Simulation summary

We ran MACE-MPA-0+D3(BJ) (machine-learned potential) on magnesium cadmium zinc oxide (Mg₂CdZnO₄) in P3m1 (ordering with P3m1 symmetry, 40% of pairs unlike) and found that its volume is 13.0 Å³ per atom.
When Na₆O₂BrI in P4/mmm ((100) biaxial strain, ε = +0.5%) is calculated with MACE-MPA-0 (machine-learned potential), the volume is 21.2 Å³ per atom.
We ran DFT (LDA) on potassium lanthanum titanium oxide (KLaTi₂O₆) in P4/mmm ((100) biaxial strain, ε = -3%) and found that its volume is 11.0 Å³ per atom.
When HfGeZr₂S₈ in P4̄2m is calculated with SevenNet-l3i5 (machine-learned potential), the volume is 20.5 Å³ per atom.